First-principles data

crystal & space group & case & method & remark & result \\
\hline
cubic diamond (C) & - & $\mathrm{O_{C}}$, neutral, 2 unpaired electrons, 1e20 defects/cm³ & PBEsol (partly with r2SCAN force constants) + T-matrix and Boltzmann transport & the same calculation in r2SCAN missed its lab check; leaves out scattering by the defect's spin or reorientation; from a small supercell, whose images affect the defect strongly & thermal conductivity (lattice part, 200 K) 1700 W/(m K); thermal conductivity (lattice part, 400 K) 607 W/(m K); thermal conductivity (lattice part, 600 K) 473 W/(m K) \\
surface reaction C$_{2}$H$_{5}$_ads → CH$_{3}$_ads + CH$_{2}$_ads over Mo(111) & - & - & optB88-vdW//rev-vdW-DF2 & not checked against measurements & ΔE$_{r}$ (each adsorbed species calculated separately) -0.08 eV \\
AlSb & F-43m & Mg on Al's site, charge -1, no free-carrier scattering, 1e20 defects/cm³ & HSE06 (partly with r2SCAN force constants) + T-matrix and Boltzmann transport & the same calculation in r2SCAN missed its lab check on dopants that give free carriers; the defect's scattering is probably a little low & loss of lattice thermal conductivity (LTC) at room temperature 46 %; defect-induced thermal resistivity at room temperature 12 m K/kW \\
the reaction HCl* → Cl* + H* on Rh(111) precovered with 6.0 I per nm² & - & 1.01 nm² cell & rev-vdW-DF2 & not checked against measurements & ΔE$_{r}$ (each adsorbed species calculated separately) -0.64 eV \\
a-TiO$_{2}$ (4.1 OH/nm²) & - & reaction Hf(OiPr)4 → Hf(OiPr)3* + OiPr* (Hf(OiPr)4 = tetraisopropoxohafnium), 1.46 nm² cell & rev-vdW-DF2//r2SCAN+rVV10 & not checked against measurements; one patch of a glass that a learned potential made & ΔE$_{r}$ for forming the adsorbed products from the non-interacting reactants -1.91 eV \\
the reaction Ru(OH)* → Ru* + OH* on Ru(10-15) & - & - & harmonic transition-state theory on r2SCAN+rVV10//rev-vdW-DF2 & the same calculation in rev-vdW-DF2 missed its lab check on barriers & log10(k$_{f}$/s⁻¹) at 200 °C 6.6; log10(k$_{f}$/s⁻¹) at 300 °C 7.8; log10(k$_{f}$/s⁻¹) at 400 °C 8.6; log₁₀(k_−1/s⁻¹), reverse step, per site with θ = 1 for each reacting adsorbate, T = 300 °C 7.1 \\
cluster of 2 Ag atoms on adsorbate-free Ge(100) in the p(2×2) buckled-dimer reconstruction & - & lowest heaped or upright form & r2SCAN+rVV10 & an atom lies within the surface & shortest intracluster Ag–Ag distance 2.71 angstrom; shortest adsorbate–Ge(surface) distance 2.47 angstrom; cluster net charge from Bader analysis 0.13 e; net Hirshfeld spin moment of the cluster 0.0 μB; adhesion energy of the cluster to the support, without cluster relaxation energy (positive = attractive) 2.72 eV \\
surface-hydroxylated m-HfO$_{2}$($\bar{1}$11) (2.3 OH_t and 2.3 OH_br per nm²) & - & N atom (in C10H24MoN3; bonded to C and Mo, and to Hf of the surface) of the adsorbed product of the step O-H* + Mo(NtBu)2(NMe2)2 → O-Mo(NtBu)2(NMe2)* + HNMe2, coverage 0.76 per nm² & HSE06 ΔSCF on r2SCAN+rVV10 geometries & not checked against measurements; the product may have lower forms & core-level N 1s binding-energy shift (relative to N bonded to C and Mo in gaseous Mo(NtBu)2(NMe2)2) -0.15 eV \\